Computed values

At the isotropic Eliashberg theory in PBEsol level, SrPt₃In₂ in #183 shows an isotropic Migdal–Eliashberg critical temperature of 0.0 K.